When InAu3Pd6 (R-3m, rhombohedral) is calculated with DFT (r2SCAN), the volume is 16.1 Å³ per atom. We ran DFT (r2SCAN) on the (100) surface of Li5Zn2GaN4 (I-4) (remark: perhaps lowered by a distortion) and found that its surface energy is 1.67 J/m². We ran DFT (r2SCAN) on VCr2FeMgLiO8 (C2/m, monoclinic) and found that its calculated least direct gap is 0.64 eV. We ran DFT-PBEsol on CuPt5 (I4/mmm, tetragonal) and found that its shear modulus is 81 GPa and its Young's modulus is 222 GPa. We ran rev-vdW-DF2 on marcasite-type OsTe2 and found that its formation energy is -0.05 eV per atom. When Nb10O23 (C2/m) is calculated with DFT (r2SCAN), the shear modulus is 60 GPa and the Young's modulus is 162 GPa. When CsSi3BP4 (P1, triclinic) is calculated with vdW-DF-cx, the calculated band gap is 1.43 eV. When TiVP3O12 (R-3, rhombohedral) is calculated with r2SCAN+U+rVV10, the volume is 12.7 Å³ per atom.